crystal	symmetry	system	functional	result
ordered Mo0.5W0.5O3	P4mm	under biaxial strain of -1% in the (001) plane	PET-MAD-S 1.6 (machine-learned potential)	strain energy 3.081 meV per atom; average in-plane stress (tensile positive) -3.529 GPa
IrAl2	Fm-3m	uniaxial [111] strain of +1%	CHGNet 0.3.0 (machine-learned potential)	strain energy 0.028 meV per atom; σ (uniaxial, tension positive) 0.158 GPa
C9H9NO2	P-1	under biaxial strain of +2.4% in the (001) plane	rVV10	strain energy 0.765 meV per atom; average in-plane stress (tensile positive) 0.538 GPa
Hf4Zr4Mo3WIr4	P-43m	under biaxial strain of -1.5% in the (001) plane	PET-MAD-S 1.6 (machine-learned potential)	strain energy 8.215 meV per atom; average in-plane stress (tensile positive) -5.145 GPa
Zn3CdHgSeTe4	Pm	uniaxial [010] strain of +1.5%	r2SCAN	strain energy 1.035 meV per atom; σ (uniaxial, tension positive) 0.764 GPa
Ti2Br3ClI2	Pm	applied [001]–[010] shear of +1.5%	r2SCAN+D3(BJ)	strain energy 0.123 meV per atom; τ_shear 0.085 GPa
XeF4 (xenon tetrafluoride)	I4/m	applied [001]–[110] shear of +4.5%	rVV10	strain energy 0.521 meV per atom; τ_shear 0.240 GPa
LiAlSe2 (lithium aluminum selenide)	I-42d	uniaxial strain ∥ [100]: -2.4%, transverse dimensions constant	PET-OMAD-S (machine-learned potential)	strain energy 2.263 meV per atom; σ (uniaxial, tension positive) -1.338 GPa
Ca2HfTiO6	I4/m	uniaxial [100] strain of +2.4%	r2SCAN	strain energy 4.552 meV per atom; σ (uniaxial, tension positive) 5.273 GPa
Hf5ZrSn2Ge	Amm2	uniaxial [010] strain of -1.2%	SevenNet-0 (machine-learned potential)	strain energy 0.557 meV per atom; σ (uniaxial, tension positive) -0.688 GPa
monoclinic SrBiO3	-	applied [100]–[010] shear of +0.75%	PET-OMat-S (machine-learned potential)	strain energy 0.167 meV per atom; τ_shear 0.435 GPa
ilmenite-type magnesium metagermanate	-	uniaxial [0001] strain of +1%	rigid-ion Morse (force field)	strain energy 0.839 meV per atom; σ (uniaxial, tension positive) 2.683 GPa